Calculated properties

| Compound | Case | Method | Remark | Result |
|---|---|---|---|---|
| AlGaAs2 covered by a-HfO2 | - | dielectric-dependent PBE0 | a learned potential made the glass; this method failed its lab check | theoretical insulator gap 6.231 eV |
| crystalline Ti3NbN4/a-HfSiO4 interface, with 4.5 O/nm² at the interface | - | r²SCAN | a learned potential made the glass; this method failed its lab check | effective work function 5.497 eV |
| NiSi(212)/Si(001) contact with Al dopant atoms on interfacial Si sites | sheet concentration of 1.69×10¹⁴ atoms/cm² | r²SCAN | a nearly equal site gives another shift; the contact is strongly strained; an idealized interface; this method failed its lab check | segregation energy (from the interior of Si) -1.53 eV; segregation energy (from the interior of NiSi) -0.26 eV; partition energy (inside NiSi less inside Si) -1.26 eV |
| monolayer WSSe (Se side down) on NbSe2 | - | r2SCAN+rVV10 with HSE06 band edges | this method failed a lab check: a barrier's change between two contacts, against spectra | electron barrier 1.946 eV; hole barrier -0.016 eV |
| Zn0.3125Cd0.6875S0.25Se0.5625Te0.1875–GaSb0.875P0.125 heterointerface, (110) orientation, at the in-plane lattice constant of In0.9375Al0.0625As | - | HSE06+SOC | - | hole barrier from the first layer into the second -1.250 eV; theoretical first layer's gap 1.330 eV; theoretical second layer's gap 0.563 eV |
| magnesium germanium phosphide (001) (I-42d) deposited on silicon(100) (Fd-3m), fit 3 | - | r2SCAN+rVV10 with dielectric-dependent hybrid r2SCAN band edges | this method missed its lab check | valence offset (film less substrate) -0.35 eV; conduction offset (film less substrate) 0.80 eV |
| tantalum monoboride deposited on germanium(001) | - | r2SCAN with HSE06 band edges | this method failed its lab check | electron barrier 0.71 eV; hole barrier -0.06 eV |
| tin(100)/boron phosphide (110) stack | - | r2SCAN+rVV10 with HSE06 band edges | - | electron barrier 1.31 eV |
| CuNbO3(021) (C2/m)/SiC2N4(111) (Pn-3m) junction | - | r2SCAN+rVV10 | - | shortest distance across 1.63 Å |
| PtGeSe(010) (Pca21) deposited on lanthanum oxyfluoride (001) (P4/nmm) | - | r2SCAN+rVV10 with HSE06 band edges | - | valence offset (film less substrate) 2.19 eV; conduction offset (film less substrate) -3.30 eV |
| AlGaAs2(112) (P-4m2) [zincblende (110)] deposited on zinc tin phosphide (110) (I-42d), fit 3 | - | r2SCAN+rVV10 with HSE06 band edges | not checked against measurements | valence offset (film less substrate) 0.11 eV; conduction offset (film less substrate) 0.14 eV |
| gallium nitride covered by a-Hf0.5Sc0.5O1.5N0.17 | - | r²SCAN | a learned potential made the glass | insulator density 6.571 g/cm³; insulator's optical permittivity 4.363 |
| P4/nmm LaOCl(001) on Im-3m Ta(110) | - | r2SCAN+rVV10 | an idealized interface; this method failed its lab check | inverse interface capacitance with relaxed ions -0.9 m²/F; added equivalent oxide thickness with relaxed ions -0.3 Å |
| I-42m Cu2CdGeTe4(001) on P-4m2 InGaSb2(001) [zincblende (100)] | - | r2SCAN+rVV10 | - | work of separation 1.06 J/m²; shortest distance across 2.53 Å; interface dipole 0.11 eV |
| 4H-SiC covered by a-Er0.6Al0.4O1.5 | - | r²SCAN | a learned potential made the glass | insulator density 6.628 g/cm³; insulator's optical permittivity 3.307 |
| WNi4 deposited on InGaP2(001) | - | r²SCAN | - | interface energy -0.07 J/m² |
| gallium oxide (100) (C2/m) deposited on titanium nickel tin (100) (F-43m) | - | r2SCAN+rVV10 with HSE06 band edges | - | valence offset (film less substrate) -3.36 eV; conduction offset (film less substrate) 0.21 eV |
| strontium selenide (100) (Fm-3m) deposited on AlInP2(100) (P-4m2) [zincblende (110)] | - | r2SCAN+rVV10 with HSE06 band edges | - | valence offset (film less substrate) -0.36 eV; conduction offset (film less substrate) 0.40 eV |
| crystalline WAlC2/a-Al2O3 interface | - | r²SCAN | a learned potential made the glass | work function of the parted electrode 3.925 eV; unrelaxed work of separation 1.608 J/m² |
| Gd2BiO2(001) (I4/mmm)/KNdS2(10-14) (R-3m) junction | - | r2SCAN+rVV10 | this method failed a lab check: work of separation | work of separation 0.90 J/m² |
| crystalline Hf3TiN4/a-HfO2 interface, with 7 O/nm² at the interface | - | r²SCAN | a learned potential made the glass | work function of the parted electrode 5.261 eV |
| tin(100)/palladium monosilicide (011) stack | - | r2SCAN+rVV10 | - | work of separation 1.52 J/m²; contact angle 0 degrees; spacing 2.20 Å |
| LaPd5 deposited on AlGaN2(000-1) | - | r2SCAN with HSE06 band edges | this method failed its lab check | electron barrier 2.90 eV; hole barrier 1.28 eV |
| gallium nitride covered by a-Ge0.8Sc0.2O1.9 | - | dielectric-dependent PBE0 | a learned potential made the glass | theoretical insulator gap 6.281 eV |
| Sc3Si5(11-20)/Si(001) contact with Se dopant atoms on interfacial Si sites | sheet concentration of 1.12×10¹⁴ atoms/cm² | r²SCAN | an idealized interface; this method failed its lab check | energy relative to the main interface site (in place of Si, in the third atomic layer of Sc3Si5) 0.00 eV; energy relative to the main interface site (in place of Si, in the fourth atomic layer of Sc3Si5) 0.49 eV; energy relative to the main interface site (in place of Si, in the interior of Sc3Si5) 0.58 eV |
| nickel(001)/hafnium silicate (100) stack | - | r2SCAN+rVV10 | this method failed a lab check: a work of adhesion's change between two substrates | work of separation 1.33 J/m²; work of adhesion (at most twice the metal's surface energy) 1.33 J/m²; contact angle 123 degrees |
| niobium diboride (10-11) (P6/mmm)/silver gallium sulfide (101) (I-42d) junction | - | r2SCAN+rVV10 | this method failed a lab check: work of separation | work of separation 1.36 J/m² |
| platinum silicide (100) (Pnma) on top of antimony trisulfide (100) (Pnma) | - | r2SCAN+rVV10 with HSE06 band edges | this method failed a lab check: a barrier's change between two metals on one substrate | electron barrier 0.99 eV; hole barrier 0.80 eV |
| P21 HfZrO4(001) on Im-3m Nb(100) | - | r2SCAN+rVV10 | an idealized interface; this method failed its lab check | inverse interface capacitance with relaxed ions -0.8 m²/F; added equivalent oxide thickness with relaxed ions -0.3 Å |
| amorphous Be0.8Hf0.2O1.2 on GaN | - | r2SCAN with hybrid band edges | a learned potential made the glass; this method failed a lab check: barrier for electrons | electron barrier 2.613 eV |
| Pd3Sn(110) (Pm-3m)/copper germanium selenide (010) (Cc) junction | - | r2SCAN+rVV10 | this method failed a lab check: work of separation | work of separation 1.81 J/m² |
| 4H-SiC covered by a-Zr0.6Be0.4O1.6 | - | r2SCAN with hybrid band edges | a learned potential made the glass; this method failed a lab check: barrier for electrons | electron barrier 0.545 eV |